formula & system & theory & remark & result \\
\hline
Mg interstitial in a-CaMgSi$_2$O$_6$ & +2 charge state, Fermi level at the middle of the gap, averaged over supercells using the most stable site in each & PBEsol on r²SCAN geometries & not checked against measurements; a learned potential made the glass & solution energy (against bulk Mg) -2.43 eV; solution energy (against a free Mg atom) -4.14 eV \\
a parallel bilayer of CdI2-type PbCl2 in AbC BcA stacking & sites lettered from the bottom, anions in capitals & LDA & not checked against measurements & valence band maximum relative to the vacuum above -7.263 eV; conduction band minimum relative to the vacuum above -4.483 eV \\